Calculated properties

Compound; Case; Theory; Remark; Result
the gas-phase dissociative electron attachment e⁻ + MgCl(NEtMe) → MgCl⁻ + NEtMe; -; CCSD(T)//ωB97X-D3(BJ); not checked against measurements; thermodynamic threshold (T = 0 K) 1.45 eV
Hf0.5Zr0.5O2 (orthorhombic, (100) orientation) on SiO2 (amorphous); "Hf atom (bonded to 7 O at 2.05 to 2.60 Å and 1 Cl at 2.52 Å; bonded to the added Cl; 0.8 Å into the orthorhombic Hf0.5Zr0.5O2 from the interface) at an O vacancy with added Cl (charge -1; 0.6 Å into the orthorhombic Hf0.5Zr0.5O2 from the interface) in a stack"; HSE; "one small model of the interface; the alloy is an ordered stand-in"; q_Hf (IAO, ground state) 1.58 e
gas-phase ion-pair formation e⁻ + TiH(iPr)3 → Ti(iPr)3⁺ (rearranged) + H⁻ + e⁻; -; B2GP-PLYP-D3(BJ)//ωB97X-D3(BJ); not checked against measurements; thermodynamic threshold (T = 0 K) 7.43 eV
Si(100)-(2×1) with the dangling bond of every dimer atom saturated by one F; "N atom (in C9H17N2Zr; bonded to 2 C and Zr; one of 2 alike) of reacted ZrCp(NMe2)3 (split into C9H17FN2Zr (with F from the slab, on F) and C2H6N (on Si)), θ = 0.85 nm⁻²"; r2SCAN on r2SCAN+rVV10 geometries; other products may be lower; "ground-state Bader charge of N -1.28 e; Bader charge on N in the core-hole state, including the charge of the hole -1.21 e; number of electrons gained by the adsorbate on core-hole formation from Bader analysis, which overestimates the charge transfer 0.13; full span of initial-state N 1s XPS shifts within the set of like atoms (highest − lowest) 0.32 eV"